First-principles data

formula & case & theory & remark & Gibbs free energy change on adsorption (harmonic) at 200 °C and 10 Pa [eV] & Gibbs free energy change on adsorption (harmonic) at 300 °C and 10 Pa [eV] & Gibbs free energy change on adsorption (harmonic) at 400 °C and 10 Pa [eV] \\
\hline
CH₃CHO/Ru(101̄5) adsorption system & - & optB88-vdW//rev-vdW-DF2 & the same calculation in rev-vdW-DF2 missed its lab check on binding energies & -0.39 & -0.12 & 0.15 \\
SiH3Br adsorbed on Si-terminated C49-TiSi2(021) (axes a < c < b) & - & optB88-vdW//rev-vdW-DF2 & the same calculation in rev-vdW-DF2 missed its lab check on binding energies; some starts fell apart, so it may be short-lived & 0.86 & 1.10 & 1.33 \\
cyclo-[CH₂CH₂CH₂CHCH] on Al-terminated RuAl(100) & - & rev-vdW-DF2 & this method missed its lab check on binding energies & 0.28 & 0.56 & 0.84 \\
SiH₄ on Si-terminated tetragonal WSi₂(112) & - & optB88-vdW//rev-vdW-DF2 & the same calculation in rev-vdW-DF2 missed its lab check on binding energies & 0.64 & 0.81 & 0.99 \\
AlI(ads) on CoAl(110) with Al/Co termination & - & r2SCAN+rVV10//rev-vdW-DF2 & the same calculation in rev-vdW-DF2 missed its lab check on binding energies; the slab's lower magnetic state isn't used & -2.36 & -2.11 & -1.87 \\
BI₃/Mo(111) adsorption system & - & optB88-vdW//rev-vdW-DF2 & the same calculation in rev-vdW-DF2 missed its lab check on binding energies & -1.28 & -1.04 & -0.81 \\
Hhfac adsorbed on Ir(211) & Hhfac: hexafluoroacetylacetone (enol) & RPBE//rev-vdW-DF2 & the same calculation in rev-vdW-DF2 missed its lab check on binding energies & 0.72 & 1.02 & 1.32 \\
PH3 adsorbed on Ni/Si-terminated NiSi(010) (axes b < a < c) & - & r2SCAN+rVV10//rev-vdW-DF2 & the same calculation in rev-vdW-DF2 missed its lab check on binding energies & 0.02 & 0.25 & 0.47 \\
CH₃CH(CH₃)CH₃(ads) on IrAl(110) with Al/Ir termination & - & optB88-vdW//rev-vdW-DF2 & the same calculation in rev-vdW-DF2 missed its lab check on binding energies & 0.55 & 0.78 & 1.00 \\
Ta(CH₃O)₅ on Al-terminated Al₃Ta(110) & - & RPBE//rev-vdW-DF2 & the same calculation in rev-vdW-DF2 missed its lab check on binding energies; some starts fell apart, so it may be short-lived & 0.29 & 0.62 & 0.95 \\
Co(CH2CHCH2)(CO)3 adsorbed on Co(0001) & - & optB88-vdW//rev-vdW-DF2 & the same calculation in rev-vdW-DF2 missed its lab check on binding energies & -0.96 & -0.66 & -0.36 \\
MoF₃ on Si-terminated tetragonal MoSi₂(112) & - & rev-vdW-DF2 & this method missed its lab check on binding energies & -2.08 & -1.79 & -1.50 \\
SiH₄ on Si-terminated Mo₃Si(110) & - & r2SCAN+rVV10//rev-vdW-DF2 & the same calculation in rev-vdW-DF2 missed its lab check on binding energies & -0.33 & -0.08 & 0.16 \\
Al(CH3)Cl2 adsorbed on Al/Ni-terminated NiAl(110) & - & r2SCAN+rVV10//rev-vdW-DF2 & the same calculation in rev-vdW-DF2 missed its lab check on binding energies & -0.37 & -0.11 & 0.15 \\
Al(CH3CH(CH2)CH3)2I adsorbed on Al-terminated θ-CuAl2(001) & - & r2SCAN+rVV10//rev-vdW-DF2 & the same calculation in rev-vdW-DF2 missed its lab check on binding energies & -0.30 & 0.00 & 0.28 \\
CoCl₂(ads) on CoSi₂(110) with Co/Si termination & - & RPBE//rev-vdW-DF2 & the same calculation in rev-vdW-DF2 missed its lab check on binding energies & -0.89 & -0.61 & -0.34 \\
SiH₃F on Si-terminated TaSi₂(101̄2) & - & r2SCAN+rVV10//rev-vdW-DF2 & the same calculation in rev-vdW-DF2 missed its lab check on binding energies; some starts fell apart, so it may be short-lived & 0.12 & 0.38 & 0.63 \\
Rh(Me-amd)(CO)2 adsorbed on Si-terminated MnP-type RhSi(011) (axes b < a < c) & Me-amd: N,N'-dimethylacetamidinate & RPBE//rev-vdW-DF2 & the same calculation in rev-vdW-DF2 missed its lab check on binding energies; some starts fell apart, so it may be short-lived & -0.02 & 0.30 & 0.62 \\
SiCl2 adsorbed on Si-terminated ZrSi2(021) (axes c < a < b) & - & r2SCAN+rVV10//rev-vdW-DF2 & the same calculation in rev-vdW-DF2 missed its lab check on binding energies & -1.43 & -1.17 & -0.92 \\
AlCl₃/W(110) adsorption system & - & RPBE//rev-vdW-DF2 & the same calculation in rev-vdW-DF2 missed its lab check on binding energies; some starts fell apart, so it may be short-lived & -0.19 & 0.06 & 0.30 \\
Al(CH3CH(CH2)CH3)2(N(CH3)2) adsorbed on Al-terminated Al3Ti(110) & - & r2SCAN+rVV10//rev-vdW-DF2 & the same calculation in rev-vdW-DF2 missed its lab check on binding energies & -0.42 & -0.11 & 0.20 \\
HMe-amd adsorbed on Ni-terminated δ-Ni2Si(100) (axes b < a < c) & HMe-amd: N,N'-dimethylacetamidine & RPBE//rev-vdW-DF2 & the same calculation in rev-vdW-DF2 missed its lab check on binding energies & 0.76 & 1.05 & 1.34 \\
AlH₂(CH₃)(ads) on Al₃Sc(111) with Al/Sc termination & - & r2SCAN+rVV10//rev-vdW-DF2 & the same calculation in rev-vdW-DF2 missed its lab check on binding energies; some starts fell apart, so it may be short-lived & -0.92 & -0.66 & -0.41 \\
CH₃CCH/Rh(111) adsorption system & - & rev-vdW-DF2 & this method missed its lab check on binding energies & -1.54 & -1.28 & -1.02 \\